DFT results

DFT-r2SCAN gives Sn segregated at the Σ9 (221)[1-10] symmetric tilt grain boundary in fcc Au (solute on the Au site 1.8 Å away from the interface plane, boundary area of 0.77 nm² per solute atom) (remark: this method missed its lab check) an E_seg vs. substitutional solute in bulk Au (E_seg < 0: segregation favored) of -0.25 eV.